Calculated properties

[PBEsol (partly with r²SCAN force constants) + T-matrix and Boltzmann transport] 4H-carborundum, Hf on the Si site, 4H polytype, quasi-cubic Si site, charge q = 0, defect density 1 × 10²⁰ cm⁻³ (remark: the same calculation in r2SCAN missed its lab check; from a small supercell, whose images affect the defect strongly): lattice thermal conductivity at 300 K (perpendicular to c) = 133 W/(m K), lattice thermal conductivity at 300 K (along c) = 116 W/(m K)
[PBEsol (partly with r²SCAN force constants) + T-matrix and Boltzmann transport] rhombohedral IGZO (R3m), Ge on the In site, ordered structure, charge state +1, phonon-carrier scattering neglected, defect concentration 1×10²⁰ cm⁻³, directionally averaged (remark: the same calculation in r2SCAN missed its lab check on dopants that give free carriers; the defect's scattering is probably a little low; the real, disordered material conducts heat much less well): lattice thermal conductivity at 300 K (with only the defect's force-constant change) = 22.0 W/(m K)
[r²SCAN + T-matrix and Boltzmann transport] corundum-type gallium sesquioxide, P on the O site, charge state -1, free-carrier scattering neglected, directionally averaged (remark: this method missed its lab check on dopants that give free carriers; the defect's scattering is probably a little low): lattice thermal conductivity at 300 K (1e17 defects/cm³) = 16.3 W/(m K), lattice thermal conductivity at 300 K (1e18 defects/cm³) = 16.3 W/(m K), lattice thermal conductivity at 300 K (1e19 defects/cm³) = 15.8 W/(m K), lattice thermal conductivity at 300 K (1e20 defects/cm³) = 12.7 W/(m K), lattice thermal conductivity at 300 K (1e21 defects/cm³) = 6.88 W/(m K)
[HSE06 (partly with r²SCAN force constants) + T-matrix and Boltzmann transport] C (Fd-3m), Sc on C's site, charge -1, no free-carrier scattering, 1e20 defects/cm³ (remark: the same calculation in r2SCAN missed its lab check on dopants that give free carriers; may not be converged in the phonon mesh; from a small supercell, whose images affect the defect strongly): lattice thermal conductivity at 300 K (free paths limited by boundaries to 20 nm) = 61.2 W/(m K), lattice thermal conductivity at 300 K (free paths limited by boundaries to 100 nm) = 158 W/(m K), lattice thermal conductivity at 300 K (free paths limited by boundaries to 1000 nm) = 290 W/(m K)
[PBEsol (partly with r²SCAN force constants) + T-matrix and Boltzmann transport] zinc-blende GeSi (F-43m), Ta on Si's site, ordered model, charge +1, Ta relaxed off the site, like an interstitial beside a vacancy, no free-carrier scattering, 1e20 defects/cm³ (remark: the same calculation in r2SCAN missed its lab check on dopants that give free carriers; from a small supercell, whose images affect the defect strongly; the real, disordered material conducts heat much less well; the force constants are rough): lattice thermal conductivity at 300 K (free paths limited by boundaries to 20 nm) = 5.15 W/(m K), lattice thermal conductivity at 300 K (free paths limited by boundaries to 100 nm) = 7.97 W/(m K), lattice thermal conductivity at 300 K (free paths limited by boundaries to 1000 nm) = 11.9 W/(m K)
[r²SCAN + T-matrix and Boltzmann transport] aluminium nitride, B on the N site, defects of charge -2 at 1×10²⁰ cm⁻³, no scattering by free electrons or holes, mean over crystal directions (remark: this method missed its lab check on dopants that give free carriers; the change in the bonds probably reaches beyond the atoms calculated): lattice thermal conductivity at 300 K (with only the defect's mass change) = 342 W/(m K)
[PBEsol (partly with r²SCAN force constants) + T-matrix and Boltzmann transport] beta-trisilicon tetranitride, Hf on the Si site, isotropic average, with 1e20 neutral defects per cm³ (remark: the same calculation in r2SCAN missed its lab check; this method makes the pure crystal's conductivity far too high): lattice thermal conductivity at 300 K (free paths limited by boundaries to 20 nm) = 15.7 W/(m K), lattice thermal conductivity at 300 K (free paths limited by boundaries to 100 nm) = 26.2 W/(m K), lattice thermal conductivity at 300 K (free paths limited by boundaries to 1000 nm) = 35.2 W/(m K)
[r²SCAN + T-matrix and Boltzmann transport] aluminium arsenide, Cl on the As site, charge state +2, free-carrier scattering neglected, defect concentration 1 × 10²⁰ cm⁻³ (remark: this method missed its lab check on dopants that give free carriers; rough, as an atom is too loosely held to be harmonic): lattice thermal conductivity at 300 K (with only the defect's mass change) = 68.5 W/(m K)
[HSE06 (partly with r²SCAN force constants) + T-matrix and Boltzmann transport] zinc-blende AlP (F-43m), Si on P's site, charge -1, no free-carrier scattering, 1e20 defects/cm³ (remark: the same calculation in r2SCAN missed its lab check on dopants that give free carriers; the defect's scattering is probably a little low; the change in the bonds probably reaches beyond the atoms calculated): lattice thermal conductivity at 300 K (with only the defect's force-constant change) = 88.8 W/(m K)
[r²SCAN + T-matrix and Boltzmann transport] α-aluminum(III) oxide, H in an interstitial position, charge state +1, free-carrier scattering neglected, directionally averaged (remark: this method missed its lab check on dopants that give free carriers; the defect's scattering is probably a little low): lattice thermal conductivity at 300 K (1e17 defects/cm³) = 39.5 W/(m K), lattice thermal conductivity at 300 K (1e18 defects/cm³) = 39.5 W/(m K), lattice thermal conductivity at 300 K (1e19 defects/cm³) = 39.2 W/(m K), lattice thermal conductivity at 300 K (1e20 defects/cm³) = 36.4 W/(m K), lattice thermal conductivity at 300 K (1e21 defects/cm³) = 25.7 W/(m K)
[r²SCAN + T-matrix and Boltzmann transport] BN (F-43m), F on N's site, charge +1, 1 unpaired electron, no free-carrier scattering, 1e20 defects/cm³ (remark: this method missed its lab check on dopants that give free carriers; the defect's scattering is probably a little low; leaves out scattering by the defect's spin or reorientation; rough, as an atom is too loosely held to be harmonic): lattice thermal conductivity at 300 K (free paths limited by boundaries to 20 nm) = 55.9 W/(m K), lattice thermal conductivity at 300 K (free paths limited by boundaries to 100 nm) = 135 W/(m K), lattice thermal conductivity at 300 K (free paths limited by boundaries to 1000 nm) = 241 W/(m K)